Relaxed structures from a DFT study of interstitial Ge at the Lomer edge dislocation in Si (Fd-3m)

They can include metastable forms and reference structures, such as a clean host or a free molecule. Learned potentials proposed many of the starting structures, and made any amorphous part.

The defect in the dipole's cell (GeSi560, charge -1, net moment 1 μB), relaxed in r2SCAN:
561
Lattice="19.118 -19.3038 -1.9265 19.1181 19.3038 1.9234 0 0 15.3992" pbc="T T T"
Si 19.207 -17.244 0
Si 21.222 -15.864 -0.001
Si 17.404 -15.828 0
Si 15.892 -11.673 0.003
Si 19.641 -11.718 0.003
Si 23.466 -11.736 0.006
Si 12.117 -11.564 0.004
Si 25.44 -10.377 0.01
Si 14.041 -10.298 0.003
Si 17.781 -10.315 0.003
Si 21.556 -10.335 0.004
Si 8.272 -6.477 0.003
Si 12.11 -6.475 0.003
Si 15.82 -6.312 0.002
Si 19.523 -6.193 0.001
Si 23.389 -6.165 0.001
Si 27.346 -6.028 -0.004
Si 31.272 -6.021 -0.004
Si 10.19 -5.24 0.003
Si 6.49 -5.027 0.003
Si 13.892 -5.025 0.003
Si 17.57 -4.815 0.001
Si 21.386 -4.805 0.001
Si 25.28 -4.738 -0.001
Si 33.34 -4.731 -0.003
Si 29.314 -4.552 -0.017
Si 9.003 -1.245 0.002
Si 11.384 -1.245 0.003
Si 5.416 -0.765 0.003
Si 14.972 -0.763 0.002
Si 1.549 -0.705 0.003
Si 18.842 -0.707 0.002
Si 22.716 -0.667 0.001
Si 35.914 -0.659 0
Si 26.664 -0.549 -0.003
Si 31.976 -0.538 -0.011
Si 18.859 -18.586 1.926
Si 17.606 -14.454 1.907
Si 21.4 -14.495 1.923
Si 19.549 -13.088 1.916
Si 23.395 -13.142 1.924
Si 15.828 -12.989 1.923
Si 10.19 -9.018 1.929
Si 14.043 -9.013 1.928
Si 17.779 -8.981 1.927
Si 21.551 -8.947 1.927
Si 25.447 -8.929 1.925
Si 29.311 -8.914 1.925
Si 8.26 -7.752 1.929
Si 12.12 -7.75 1.928
Si 15.887 -7.625 1.927
Si 19.622 -7.559 1.926
Si 23.466 -7.564 1.926
Si 27.373 -7.47 1.925
Si 10.192 -3.994 1.928
Si 6.583 -3.724 1.927
Si 13.802 -3.723 1.927
Si 17.383 -3.459 1.926
Si 21.209 -3.434 1.926
Si 25.158 -3.342 1.925
Si 33.466 -3.336 1.926
Si 29.313 -3.106 1.926
Si 8.504 -2.479 1.927
Si 11.88 -2.479 1.927
Si 4.989 -2.099 1.927
Si 15.396 -2.097 1.926
Si 19.192 -2.052 1.926
Si 23.05 -2.02 1.926
Si 35.575 -2.013 1.925
Si 27.054 -1.895 1.926
Si 31.577 -1.882 1.925
Si 7.944 1.898 1.927
Si 12.447 1.898 1.927
Si 3.946 2.025 1.927
Si 16.446 2.026 1.926
Si 20.304 2.056 1.926
Si 24.102 2.095 1.926
Si 34.535 2.112 1.924
Si 27.63 2.464 1.926
Si 31.006 2.471 1.927
Si 10.196 3.115 1.927
Si 6.05 3.346 1.926
Si 14.341 3.347 1.927
Si 18.287 3.44 1.926
Si 22.116 3.459 1.926
Si 25.707 3.71 1.926
Si 32.926 3.723 1.926
Si 29.314 3.985 1.927
Si 8.259 7.49 1.928
Si 12.129 7.493 1.927
Si 16.033 7.578 1.926
Si 19.876 7.564 1.926
Si 23.613 7.614 1.927
Si 27.379 7.735 1.927
Si 10.193 8.938 1.927
Si 14.054 8.947 1.925
Si 17.954 8.96 1.927
Si 21.725 8.979 1.926
Si 25.457 9.001 1.927
Si 29.306 9.006 1.927
Si 23.681 12.989 1.926
Si 16.112 13.143 1.926
Si 19.978 13.107 1.926
Si 18.117 14.501 1.925
Si 21.931 14.486 1.926
Si 19.22 -17.239 3.847
Si 21.231 -15.863 3.849
Si 17.443 -15.79 3.827
Si 19.631 -11.732 3.846
Si 23.464 -11.738 3.843
Si 25.438 -10.378 3.84
Si 17.779 -10.32 3.849
Si 21.549 -10.344 3.845
Si 23.389 -6.165 3.85
Si 35.914 -0.659 3.849
Si 34.118 0.786 3.849
Si 33.019 5.028 3.849
Si 15.891 -11.681 3.851
Si 12.122 -11.565 3.854
Si 14.044 -10.299 3.852
Si 8.271 -6.476 3.853
Si 12.11 -6.475 3.853
Si 15.819 -6.312 3.851
Si 19.523 -6.193 3.85
Si 27.346 -6.028 3.855
Si 31.272 -6.022 3.855
Si 10.19 -5.24 3.853
Si 6.49 -5.026 3.852
Si 13.893 -5.025 3.852
Si 17.57 -4.816 3.851
Si 21.386 -4.805 3.85
Si 25.28 -4.738 3.851
Si 33.34 -4.731 3.854
Si 29.313 -4.553 3.868
Si 9.003 -1.245 3.851
Si 11.384 -1.245 3.852
Si 5.416 -0.764 3.852
Si 14.972 -0.763 3.85
Si 1.549 -0.705 3.851
Si 18.842 -0.707 3.85
Si 22.716 -0.667 3.851
Si 26.662 -0.55 3.855
Si 31.977 -0.538 3.861
Si 7.55 0.547 3.852
Si 12.838 0.547 3.851
Si 3.612 0.672 3.852
Si 16.778 0.672 3.85
Si 20.652 0.712 3.85
Si 24.527 0.764 3.853
Si 28.128 1.235 3.854
Si 30.513 1.245 3.857
Si 10.196 4.577 3.851
Si 6.176 4.745 3.85
Si 14.215 4.747 3.851
Si 18.107 4.812 3.85
Si 21.923 4.815 3.85
Si 25.61 5.008 3.855
Si 29.31 5.221 3.86
Si 8.236 6.04 3.851
Si 12.156 6.044 3.851
Si 16.107 6.175 3.851
Si 19.974 6.197 3.85
Si 23.684 6.3 3.852
Si 27.392 6.46 3.853
Si 31.226 6.465 3.852
Si 21.725 10.314 3.852
Si 25.457 10.285 3.852
Si 14.055 10.381 3.852
Si 17.954 10.35 3.852
Si 16.039 11.741 3.852
Si 19.882 11.739 3.852
Si 23.615 11.675 3.851
Si 12.129 11.837 3.852
Si 22.12 15.844 3.851
Si 18.296 15.872 3.851
Si 20.314 17.254 3.85
Si 34.6 2.172 5.727
Si 18.886 -18.581 5.775
Si 17.603 -14.461 5.771
Si 21.404 -14.491 5.774
Si 19.547 -13.091 5.773
Si 23.4 -13.133 5.773
Si 15.829 -12.992 5.777
Si 10.19 -9.019 5.778
Si 14.042 -9.015 5.777
Si 17.774 -8.986 5.774
Si 21.538 -8.958 5.769
Si 25.424 -8.954 5.76
Si 29.302 -8.918 5.775
Si 8.26 -7.753 5.777
Si 12.119 -7.751 5.777
Si 15.884 -7.626 5.775
Si 19.614 -7.564 5.772
Si 23.45 -7.578 5.766
Si 27.336 -7.51 5.757
Si 10.192 -3.994 5.777
Si 6.584 -3.724 5.777
Si 13.8 -3.723 5.776
Si 17.378 -3.458 5.775
Si 21.2 -3.435 5.775
Si 25.144 -3.344 5.777
Si 33.478 -3.333 5.78
Si 29.307 -3.093 5.811
Si 8.505 -2.478 5.776
Si 11.88 -2.479 5.777
Si 4.992 -2.097 5.777
Si 15.393 -2.096 5.776
Si 19.185 -2.051 5.775
Si 23.041 -2.02 5.775
Si 35.586 -2.009 5.778
Si 27.043 -1.9 5.783
Si 31.61 -1.864 5.811
Si 7.947 1.898 5.776
Si 12.446 1.899 5.776
Si 3.954 2.027 5.774
Si 16.443 2.027 5.775
Si 20.299 2.058 5.774
Si 24.095 2.096 5.777
Si 27.626 2.44 5.795
Si 31.02 2.469 5.785
Si 10.197 3.115 5.776
Si 6.055 3.347 5.775
Si 14.34 3.348 5.776
Si 18.285 3.441 5.775
Si 22.113 3.46 5.774
Si 25.711 3.703 5.779
Si 32.936 3.728 5.77
Si 29.314 3.966 5.783
Si 8.258 7.489 5.774
Si 12.129 7.492 5.776
Si 16.033 7.577 5.777
Si 19.878 7.562 5.776
Si 23.617 7.61 5.779
Si 27.38 7.734 5.778
Si 10.193 8.937 5.776
Si 14.055 8.946 5.778
Si 17.956 8.958 5.776
Si 21.728 8.976 5.777
Si 25.458 9 5.777
Si 29.309 9.004 5.777
Si 23.681 12.989 5.775
Si 16.112 13.143 5.777
Si 19.978 13.108 5.776
Si 18.117 14.501 5.777
Si 21.931 14.486 5.776
Si 32.194 -0.41 7.636
Si 34.236 0.88 7.641
Si 19.224 -17.237 7.701
Si 21.234 -15.859 7.7
Si 17.432 -15.806 7.701
Si 15.893 -11.68 7.702
Si 19.634 -11.73 7.7
Si 23.466 -11.733 7.699
Si 12.124 -11.566 7.703
Si 25.441 -10.371 7.697
Si 14.045 -10.299 7.702
Si 17.78 -10.318 7.701
Si 21.551 -10.34 7.699
Si 8.27 -6.477 7.702
Si 12.107 -6.476 7.702
Si 15.812 -6.314 7.7
Si 19.507 -6.199 7.697
Si 23.358 -6.182 7.689
Si 27.285 -6.082 7.67
Si 31.247 -6.018 7.717
Si 10.188 -5.24 7.702
Si 6.49 -5.026 7.702
Si 13.887 -5.025 7.701
Si 17.558 -4.816 7.7
Si 21.362 -4.808 7.698
Si 25.229 -4.754 7.694
Si 33.337 -4.732 7.702
Si 29.213 -4.635 7.678
Si 9.004 -1.246 7.701
Si 11.384 -1.245 7.701
Si 5.426 -0.763 7.701
Si 14.965 -0.761 7.699
Si 1.572 -0.701 7.699
Si 18.83 -0.705 7.698
Si 22.693 -0.664 7.697
Si 26.627 -0.577 7.716
Si 35.957 -0.649 7.693
Si 7.555 0.549 7.701
Si 12.836 0.548 7.701
Si 3.626 0.675 7.7
Si 16.772 0.673 7.699
Si 20.641 0.714 7.697
Si 24.513 0.761 7.698
Si 28.152 1.173 7.707
Si 30.538 1.208 7.707
Si 10.196 4.578 7.701
Si 6.176 4.746 7.7
Si 14.216 4.746 7.701
Si 18.108 4.811 7.701
Si 21.926 4.813 7.701
Si 25.618 5 7.707
Si 33.022 5.019 7.701
Si 29.316 5.22 7.703
Si 8.235 6.042 7.7
Si 12.155 6.044 7.701
Si 16.108 6.173 7.701
Si 19.976 6.195 7.701
Si 23.69 6.294 7.704
Si 27.396 6.457 7.703
Si 31.233 6.462 7.701
Si 17.955 10.349 7.701
Si 21.725 10.315 7.7
Si 25.456 10.286 7.701
Si 14.05 10.383 7.704
Si 16.039 11.739 7.702
Si 19.882 11.739 7.701
Si 23.615 11.676 7.7
Si 12.121 11.839 7.711
Si 22.124 15.844 7.7
Si 18.303 15.874 7.701
Si 20.32 17.256 7.701
Si 18.887 -18.581 9.627
Si 17.604 -14.46 9.63
Si 21.404 -14.49 9.626
Si 19.547 -13.09 9.627
Si 23.4 -13.133 9.625
Si 15.83 -12.991 9.627
Si 10.19 -9.019 9.627
Si 14.043 -9.014 9.627
Si 17.775 -8.984 9.626
Si 21.542 -8.953 9.625
Si 25.433 -8.94 9.625
Si 29.299 -8.92 9.625
Si 8.26 -7.752 9.627
Si 12.12 -7.751 9.627
Si 15.884 -7.625 9.626
Si 19.616 -7.561 9.625
Si 23.454 -7.569 9.625
Si 27.35 -7.49 9.625
Si 10.189 -3.996 9.627
Si 6.591 -3.726 9.627
Si 13.788 -3.726 9.626
Si 17.343 -3.462 9.625
Si 21.116 -3.446 9.625
Si 24.924 -3.383 9.624
Si 33.617 -3.356 9.626
Si 28.777 -3.346 9.625
Si 8.507 -2.478 9.627
Si 11.873 -2.48 9.627
Si 5.006 -2.096 9.627
Si 15.373 -2.096 9.626
Si 19.137 -2.052 9.626
Si 22.921 -2.026 9.625
Si 26.775 -2.003 9.625
Si 35.659 -2.009 9.625
Si 32.098 -1.617 9.624
Ge 29.771 -1.211 9.635
Si 7.948 1.899 9.626
Si 12.446 1.899 9.626
Si 3.956 2.029 9.627
Si 16.444 2.026 9.626
Si 20.303 2.056 9.626
Si 24.1 2.092 9.626
Si 34.586 2.149 9.625
Si 27.658 2.427 9.625
Si 31.016 2.46 9.627
Si 10.197 3.116 9.626
Si 6.055 3.349 9.626
Si 14.34 3.348 9.626
Si 18.287 3.44 9.626
Si 22.118 3.458 9.626
Si 25.73 3.683 9.626
Si 32.934 3.717 9.627
Si 29.324 3.972 9.628
Si 8.256 7.488 9.625
Si 12.128 7.492 9.626
Si 16.034 7.576 9.626
Si 19.878 7.562 9.626
Si 23.616 7.613 9.626
Si 27.381 7.735 9.626
Si 10.189 8.934 9.626
Si 14.055 8.943 9.626
Si 17.955 8.959 9.626
Si 21.727 8.978 9.625
Si 25.459 9.001 9.626
Si 29.311 9.003 9.626
Si 23.682 12.989 9.624
Si 16.11 13.143 9.625
Si 19.979 13.109 9.625
Si 18.121 14.505 9.628
Si 21.934 14.487 9.626
Si 31.247 -6.018 11.534
Si 33.337 -4.731 11.549
Si 26.629 -0.577 11.536
Si 28.15 1.176 11.547
Si 30.537 1.208 11.547
Si 25.618 5 11.545
Si 23.69 6.294 11.547
Si 21.724 10.316 11.55
Si 19.222 -17.237 11.555
Si 21.233 -15.86 11.552
Si 17.445 -15.788 11.575
Si 15.893 -11.68 11.552
Si 19.634 -11.729 11.553
Si 23.467 -11.732 11.551
Si 12.123 -11.564 11.552
Si 25.441 -10.371 11.553
Si 14.045 -10.297 11.552
Si 17.78 -10.318 11.552
Si 21.551 -10.339 11.552
Si 8.27 -6.478 11.553
Si 12.107 -6.476 11.553
Si 15.812 -6.314 11.553
Si 19.507 -6.197 11.553
Si 23.359 -6.18 11.559
Si 27.285 -6.083 11.581
Si 10.188 -5.24 11.553
Si 6.49 -5.026 11.552
Si 13.887 -5.025 11.552
Si 17.558 -4.816 11.551
Si 21.363 -4.807 11.552
Si 25.231 -4.753 11.555
Si 29.213 -4.635 11.572
Si 9.004 -1.246 11.552
Si 11.384 -1.245 11.553
Si 5.426 -0.763 11.553
Si 14.965 -0.761 11.552
Si 1.572 -0.7 11.555
Si 18.83 -0.705 11.553
Si 22.694 -0.664 11.554
Si 35.958 -0.648 11.556
Si 32.196 -0.41 11.613
Si 7.555 0.549 11.552
Si 12.835 0.548 11.552
Si 3.626 0.676 11.554
Si 16.772 0.673 11.552
Si 20.641 0.714 11.553
Si 24.515 0.761 11.553
Si 34.238 0.883 11.61
Si 10.196 4.578 11.552
Si 6.176 4.746 11.552
Si 14.215 4.746 11.552
Si 18.108 4.811 11.551
Si 21.926 4.813 11.551
Si 33.023 5.02 11.551
Si 29.316 5.221 11.551
Si 8.234 6.042 11.552
Si 12.155 6.043 11.552
Si 16.108 6.173 11.551
Si 19.976 6.195 11.551
Si 27.396 6.457 11.55
Si 31.233 6.462 11.551
Si 25.456 10.286 11.55
Si 14.052 10.379 11.551
Si 17.953 10.351 11.551
Si 16.036 11.741 11.551
Si 19.881 11.741 11.55
Si 23.614 11.676 11.55
Si 12.12 11.825 11.552
Si 22.147 15.843 11.551
Si 18.359 15.878 11.551
Si 20.356 17.261 11.55
Si 29.307 -3.094 13.438
Si 31.609 -1.863 13.437
Si 18.859 -18.586 13.475
Si 17.609 -14.451 13.495
Si 21.404 -14.49 13.477
Si 19.552 -13.083 13.485
Si 23.4 -13.132 13.477
Si 15.83 -12.987 13.481
Si 10.189 -9.019 13.477
Si 14.041 -9.014 13.478
Si 17.774 -8.983 13.477
Si 21.541 -8.954 13.479
Si 25.425 -8.953 13.489
Si 29.302 -8.917 13.474
Si 8.259 -7.753 13.478
Si 12.118 -7.751 13.477
Si 15.883 -7.626 13.478
Si 19.615 -7.562 13.477
Si 23.452 -7.575 13.482
Si 27.337 -7.509 13.493
Si 10.192 -3.994 13.477
Si 6.585 -3.725 13.477
Si 13.8 -3.723 13.477
Si 17.378 -3.458 13.476
Si 21.201 -3.434 13.476
Si 25.145 -3.344 13.473
Si 33.478 -3.332 13.471
Si 8.505 -2.479 13.477
Si 11.88 -2.479 13.478
Si 4.992 -2.098 13.477
Si 15.393 -2.096 13.476
Si 19.186 -2.051 13.476
Si 23.042 -2.02 13.475
Si 35.586 -2.009 13.471
Si 27.044 -1.899 13.468
Si 7.947 1.899 13.478
Si 12.446 1.899 13.477
Si 3.954 2.028 13.479
Si 16.443 2.026 13.477
Si 20.299 2.058 13.477
Si 24.095 2.096 13.474
Si 34.602 2.174 13.524
Si 27.625 2.442 13.458
Si 31.022 2.47 13.467
Si 10.196 3.116 13.477
Si 6.055 3.349 13.478
Si 14.339 3.348 13.477
Si 18.285 3.441 13.477
Si 22.113 3.46 13.478
Si 25.71 3.704 13.474
Si 32.937 3.729 13.484
Si 29.315 3.966 13.471
Si 8.256 7.488 13.477
Si 12.128 7.492 13.476
Si 16.034 7.576 13.476
Si 19.877 7.563 13.475
Si 23.616 7.611 13.472
Si 27.38 7.735 13.474
Si 10.189 8.934 13.477
Si 14.055 8.944 13.476
Si 17.955 8.959 13.476
Si 21.728 8.977 13.474
Si 25.458 9.001 13.475
Si 29.309 9.004 13.475
Si 23.682 12.989 13.476
Si 16.11 13.143 13.477
Si 19.978 13.109 13.476
Si 18.121 14.505 13.473
Si 21.933 14.487 13.475
Si 7.55 0.547 15.401
Si 12.838 0.547 15.401
Si 3.612 0.672 15.402
Si 16.779 0.672 15.401
Si 20.652 0.712 15.4
Si 24.527 0.764 15.399
Si 34.117 0.786 15.399
Si 28.129 1.236 15.397
Si 30.514 1.246 15.395
Si 10.196 4.579 15.402
Si 6.176 4.746 15.403
Si 14.215 4.747 15.402
Si 18.107 4.812 15.401
Si 21.923 4.816 15.401
Si 25.61 5.009 15.398
Si 33.021 5.03 15.405
Si 29.311 5.222 15.394
Si 8.235 6.042 15.403
Si 12.155 6.044 15.402
Si 16.107 6.174 15.402
Si 19.974 6.197 15.401
Si 23.683 6.301 15.4
Si 27.393 6.46 15.4
Si 31.228 6.466 15.401
Si 21.725 10.314 15.399
Si 25.456 10.285 15.401
Si 14.05 10.383 15.399
Si 17.954 10.35 15.401
Si 16.038 11.74 15.4
Si 19.882 11.739 15.4
Si 23.614 11.675 15.401
Si 12.122 11.84 15.392
Si 22.124 15.844 15.401
Si 18.303 15.873 15.4
Si 20.32 17.256 15.399
